With DFT-r2SCAN, we obtain for Cd on In's site in wurtzite InN (P63mc) a distance from the Cd atom to its nearest neighbour, N (charge -1) of 2.25 Å and a displacement of the Cd atom from the lattice site (charge -1) of 0.01 Å.